rhombohedral Zn₄BeS₃Te₂ (space group R3m), -1% equibiaxial strain in (101̄0) by r2SCAN+D3(BJ)-ATM → V/N 21.5 A^3/atom
Sc3AuGa2 (space group P4/mmm) by PET-OMat-S (machine-learned potential) → V/N 19.3 A^3/atom